When AgCoW2 (Pmm2) (external pressure of 2 GPa) is calculated with LDA, the density of states within about 0.2 eV of the Fermi level is 0.832 states/eV per atom and the mean Fermi velocity is 3.253 10⁵ m/s.